When the (0001) NbNS surface (R3̄m, rhombohedral) is calculated with r2SCAN meta-GGA, the E_vac − E_VBM is 6.67 eV.
We ran r2SCAN+rVV10 on the (100) ullmannite-type BiIrTe surface and found that its E_vac − E_VBM is 4.80 eV.
We ran r2SCAN meta-GGA on the (110) surface of OsSiS (Pmn21) and found that its E_vac − E_VBM is 4.92 eV.
We ran r2SCAN meta-GGA on the (100) KTaSi₂O₇ surface (P4bm, tetragonal) and found that its E_vac − E_VBM is 4.84 eV.
We ran r2SCAN meta-GGA on the (130) PbSn₂O₆ surface (Pbcn, orthorhombic) and found that its E_vac − E_VBM is 7.40 eV.
We ran r2SCAN meta-GGA on the (010) surface of CaBiAlTiO6 (Pc) and found that its E_vac − E_VBM is 5.85 eV.
We ran r2SCAN meta-GGA on the (011̄1) calcium metaniobate surface (P3̄, trigonal) and found that its E_vac − E_VBM is 7.52 eV.
When the (0001) surface of KTaS2 (P63/mmc) is calculated with r2SCAN meta-GGA, the E_vac − E_VBM is 2.16 eV.